DFT results

harmonic transition-state theory on RPBE//rev-vdW-DF2 run on the reaction NHNH* → NHN* + H* on Ir(100) finished: log10(kf/s⁻¹) at 200 °C = 2.9, log10(kf/s⁻¹) at 300 °C = 4.8, log10(kf/s⁻¹) at 400 °C = 6.1, log10(k_rev/s⁻¹) at 300 °C, per site at unit coverages = 4.2, log10 of the reactive sticking probability at 300 °C = 0.0
harmonic transition-state theory on rev-vdW-DF2 run on reaction ZrHCp2Cl* → ZrCp2Cl* + H* on Al-terminated D023-ZrAl3(110) (remark: this method missed its lab check on barriers; an earlier saddle may be higher) finished: log10(kf/s⁻¹) at 200 °C = 5.7, log10(kf/s⁻¹) at 300 °C = 6.8, log10(kf/s⁻¹) at 400 °C = 7.7, log10(k_rev/s⁻¹) at 300 °C, per site at unit coverages = 8.0
harmonic transition-state theory on RPBE//rev-vdW-DF2 run on reaction Hf(NH3)CpCl2* → HfCpCl2* + NH3* on Hf/N-terminated HfN(100) finished: log10(kf/s⁻¹) at 200 °C = 12.4, log10(kf/s⁻¹) at 300 °C = 12.5, log10(kf/s⁻¹) at 400 °C = 12.7, log10(k_rev/s⁻¹) at 300 °C, per site at unit coverages = 3.1
harmonic transition-state theory on r2SCAN+rVV10//rev-vdW-DF2 run on N2H4* + I* → NH2NH* + HI* on the Mo/N-terminated β-Mo2N(001) surface (remark: the same calculation in rev-vdW-DF2 missed its lab check on barriers) finished: log10(kf/s⁻¹) at 200 °C, per site at unit coverages = -8.2, log10(kf/s⁻¹) at 300 °C, per site at unit coverages = -4.4, log10(kf/s⁻¹) at 400 °C, per site at unit coverages = -1.8, log10(k_rev/s⁻¹) at 300 °C, per site at unit coverages = 10.0
harmonic transition-state theory on optB88-vdW//rev-vdW-DF2 run on CH3C* → CH3* + C* on Al-terminated NiAl(100) (remark: the same calculation in rev-vdW-DF2 missed its lab check on barriers) finished: log10(kf/s⁻¹) at 200 °C = -2.3, log10(kf/s⁻¹) at 300 °C = 0.4, log10(kf/s⁻¹) at 400 °C = 2.2, log10(k_rev/s⁻¹) at 300 °C, per site at unit coverages = -6.0
harmonic transition-state theory on optB88-vdW//rev-vdW-DF2 run on cleavage of HCOOH* into CHOH* and O* on the (0001) face of ruthenium predosed with 1.9 chd per square nanometre, 1.59 nm² cell, chd: 1,3-cyclohexadiene (remark: the same calculation in rev-vdW-DF2 missed its lab check on clean surfaces' barriers) finished: log10(kf/s⁻¹) at 200 °C = 4.5, log10(kf/s⁻¹) at 300 °C = 5.9, log10(kf/s⁻¹) at 400 °C = 6.9
harmonic transition-state theory on optB88-vdW//rev-vdW-DF2 run on decomposition of surface-bound HCOOH to surface-bound HCOO and H on Mo(110) with 5.3 coadsorbed I atoms per nm², surface cell area 1.12 nm² (remark: the same calculation in rev-vdW-DF2 missed its lab check on clean surfaces' barriers; the layer rearranges into a higher form than its reference, and a lower one may exist) finished: log10(kf/s⁻¹) at 200 °C = 12.3, log10(kf/s⁻¹) at 300 °C = 12.7, log10(kf/s⁻¹) at 400 °C = 12.9, log10(k_rev/s⁻¹) at 300 °C, per site at unit coverages = 1.2
harmonic transition-state theory on rev-vdW-DF2 run on bond cleavage in Ta(CH3O)5(NH2)* yielding Ta(CH3O)5(NH)* + H* on ε-TaN(10-11) terminated by N atoms (remark: this method missed its lab check on barriers) finished: log10(kf/s⁻¹) at 200 °C = 1.6, log10(kf/s⁻¹) at 300 °C = 3.6, log10(kf/s⁻¹) at 400 °C = 5.0, log10(k_rev/s⁻¹) at 300 °C, per site at unit coverages = -13.9
harmonic transition-state theory on optB88-vdW//rev-vdW-DF2 run on hfac* + CH3OH* → Hhfac* + CH3O* on Rh(100), Hhfac: hexafluoroacetylacetone (enol), hfac: hexafluoroacetylacetonate (remark: the same calculation in rev-vdW-DF2 missed its lab check on barriers; a lower minimum lies just before the saddle) finished: log10(kf/s⁻¹) at 200 °C, per site at unit coverages = 13.0, log10(kf/s⁻¹) at 300 °C, per site at unit coverages = 12.8, log10(kf/s⁻¹) at 400 °C, per site at unit coverages = 12.6
harmonic transition-state theory on rev-vdW-DF2 run on the reaction SiH2I2* → SiH2I* + I* on Ru/Si-terminated CsCl-type RuSi(110) precovered with 6.2 CO per nm², 0.97 nm² cell (remark: this method missed its lab check on clean surfaces' barriers; it may split as it lands; the saddle has no imaginary mode on a rigid slab) finished: log10(kf/s⁻¹) at 200 °C = -0.7, log10(kf/s⁻¹) at 300 °C = 1.6, log10(kf/s⁻¹) at 400 °C = 3.2
harmonic transition-state theory on optB88-vdW//rev-vdW-DF2 run on the reaction SiHBr* → SiH* + Br* on Si-terminated Mo5Si3(110) (remark: the same calculation in rev-vdW-DF2 missed its lab check on barriers) finished: log10(kf/s⁻¹) at 200 °C = 6.8, log10(kf/s⁻¹) at 300 °C = 7.8, log10(kf/s⁻¹) at 400 °C = 8.5, log10(k_rev/s⁻¹) at 300 °C, per site at unit coverages = 3.9
harmonic transition-state theory on optB88-vdW//rev-vdW-DF2 run on Mo(C6H6)2* → Mo(C6H6)* + C6H6* on silicon-terminated tetragonal MoSi2(112) with 19.4 preadsorbed Mo/nm², surface cell area 1.65 nm² (remark: the same calculation in rev-vdW-DF2 missed its lab check on clean surfaces' barriers; the surface itself rearranges; an adsorbed state may be short-lived; the barrier may be far too high, as the path may not begin at the reactant's lowest pose; only an estimate, as no saddle converged; may be too fast, as any rise to the separated fragments isn't counted) finished: log10(kf/s⁻¹) at 200 °C = -6.3, log10(kf/s⁻¹) at 300 °C = -3.0, log10(kf/s⁻¹) at 400 °C = -0.6